DFT results

Calculations on the (10-11) surface of Cu2Cr3TaS8 [R-3m] (ending in half a plane of Cr over Cu) with r²SCAN yield a local magnetic moment of the topmost Cr atoms of 2.95 Bohr magnetons.
With r2SCAN+U, we obtain for a (100)-oriented surface of orthorhombic FeNa₂KO₃ [Pnma] (terminated by half a plane of Na₄O₂ over KFeO) a local magnetic moment of the topmost Fe atoms of 3.52 Bohr magnetons.
Calculations on a (101)-oriented surface of tetragonal Ru₂MgO₆ [P4₂/mnm] (terminated by O over RuO) with r²SCAN yield a local magnetic moment of the topmost Ru atoms of 0.68 Bohr magnetons.
With r²SCAN, we obtain for the (11-20) surface of LiCa3OsO6 [R-3c] (ending in Ca2O2 over Ca) a local magnetic moment of the topmost Os atoms of 1.25 Bohr magnetons.